With r2SCAN+rVV10 on rev-vdW-DF2 geometries, we obtain for an ordered monolayer of the thiol C11H24S (R-SH → RS* + H*, R = undecyl, H* on a surface anion) on pristine (110) surface of rutile SnO₂ (2.33 × 10¹⁴ molecules/cm², 1 per cell) (remark: this kind of calculation missed its lab check; sensitive to the slab's thickness; such changes were mostly too negative) a work function change upon coating (vacuum level shift, no band bending) of -1.15 eV. Calculations on substitutional nitrogen on the oxygen site paired with substitutional zirconium on the silicon site in quartz (silica) in P3₂21, No. 154 (charge +1, atom: O with 1 N at 1.47 Å, 1 Si at 1.67 Å and 1 Zr at 2.66 Å, 1.4 Å from the defect) with PBEsol ΔSCF on r2SCAN geometries (remark: such values missed their lab check) yield an O 1s BE shift vs. pristine crystal of 1.18 eV. With PBEsol on r2SCAN+rVV10 geometries, we obtain for Dy-doped anatase TiO₂ with 1 Dy on the Ti sublattice and 1 H at interstitial sites per 16 f.u. (minimum-energy configuration among those sampled, fully optimized, Pm symmetry, axes as in undistorted anatase, ordered a ≤ b) (remark: not checked against measurements) a mean Ti Born charge Z* parallel to a of 6.26 e, an average Born effective charge of Ti along the b axis of 6.35 e, a mean Born effective charge Z*cc of Ti of 5.57 e, a mean Dy Born charge Z* parallel to a of 3.99 e, an average Born effective charge of Dy along the b axis of 4.52 e and a mean Born effective charge Z*cc of Dy of 4.21 e. With DFT-r2SCAN, we obtain for substitutional chromium on the hafnium site in cubic HfC (hafnium carbide) in Fm-3m, No. 225 a partial charge on chromium from Bader analysis of 1.36 e, a magnetic moment on the Cr atom of 2.42 Bohr magnetons, a relaxation volume of -5.1 Å^3 and a shortest Cr-C interatomic distance of 2.29 Å.